Computed values

## H-covered Si(111), reaction Si2H6(g) + H* → SiH3* + SiH4(g) (exchange with a surface group; the molecule's Si atom gives one of its own H atoms to the leaving group, and takes the surface's) at a surface Si atom, 1.15 nm² cell
r²SCAN+rVV10 results
new Si-Si bond length in the product: 2.34 Å
length of the newly formed Si-H bond in the product: 1.49 Å